Calculated properties

compound & space group & functional & result \\
\hline
Sc6CuSe3S2 & C2/m, monoclinic & r²SCAN & electrons per atom (filled shells, Cu 3d) 9.6; band centre from the Fermi level (filled shells, Cu 3d) -3.67 eV; electrons per atom (filled shells, Sc 3d) 2.0; band centre from the Fermi level (filled shells, Sc 3d) -2.83 eV; electrons per atom (filled shells, Se 4p) 4.8; band centre from the Fermi level (filled shells, Se 4p) -4.81 eV \\
YCuMnTe3 (yttrium copper manganese telluride) & Cmcm, orthorhombic & r2SCAN+rVV10 & elastic constant (C11) 103 GPa; elastic constant (C12) 9.5 GPa; elastic constant (C13) 0.0 GPa; elastic constant (C22) 27.2 GPa; elastic constant (C23) 11.0 GPa; elastic constant (C33) 79.1 GPa \\
Sn2SeBrCl & P2/c, monoclinic & r2SCAN+rVV10 & volume 31.5 Å³ per atom \\
LaY3Co & C2/m & r²SCAN & log moment slope with log volume 1.39; hydrostatic bulk modulus 42.3 GPa \\